When TaIrCo$_2$ (P4/mmm, No. 123) is calculated with DFT (PBE), the average DOS within approximately ±0.4 eV of the Fermi level is 0.834 states/eV per atom.